First-principles data

Q: What does r²SCAN give for the (110) tetragonal ordered Sc0.5In0.5N surface in P4/mmm, #123 (9.1 Å thick layer)?
A: The computed E_gap is 0.4 eV.

Task: estimate the PBE result for substitutional Al on the Si site in hexagonal C3Mo2SiZr2 in P63mc, #186 (25% Al-doped).
Answer: mean density of states in a window of roughly ±0.4 eV centred on EF 0.361 states/eV per atom

Task: estimate the PBE result for Al3AsP2O12 in C2 (remark: doubtful).
Answer: directional harmonic mean hole mass ⟨1/mh*⟩⁻¹ 7.535 m0

Q: What does PET-OMat-S (machine-learned potential) give for hexagonal MoN2V in P63/mmc, #194?
A: The atomic volume is 9 Å^3/atom.

Task: estimate the PBE result for the (10-10) trigonal MoN2Ta surface in P-3m1, #164 (5.0 Å thick layer) (remark: doubtful: it includes the strain energy of another functional's geometry).
Answer: surface energy γ 1.8 J m⁻²

Task: estimate the PBE result for hexagonal lithium disulfide in P63/mmc, #194.
Answer: ΔEf -0.9 eV atom⁻¹

Q: What does r²SCAN give for orthorhombic GeO8Si2Sn in Imm2, #44?
A: The computed E_gap is 3.6 eV.

Task: estimate the PBE result for monoclinic AlGeLiO6Si in C2, #5.
Answer: effective mass of electrons 0.47 m0

Task: estimate the PET-OMat-S (machine-learned potential) result for the (11-20) surface of Ga2AlAs2Sb in P3m1 (6.3 Å film).
Answer: surface energy γ 0.5 J m⁻²

Task: estimate the PBE result for the (11-20) trigonal AsGaInP surface in P3m1, #156 (6.1 Å thick layer).
Answer: E_vac − E_VBM 5.4 eV

Task: estimate the LDA result for neutral interstitial Te in rhombohedral In3Te4 in R-3m, #166 (28-site supercell).
Answer: mean density of states in a window of roughly ±0.4 eV centred on EF 0.341 states/eV per atom

Q: What does PBE give for Mn substituting for Fe in Ni3Fe in I4/mmm (1 in 8)?
A: The a-axis lattice constant is 3.546 Å, the c-axis length is 7.093 Å, the mean dopant-site bond length (CN = 12) is 2.522 Å and the ΔV_atom/V_atom is 0.306 %.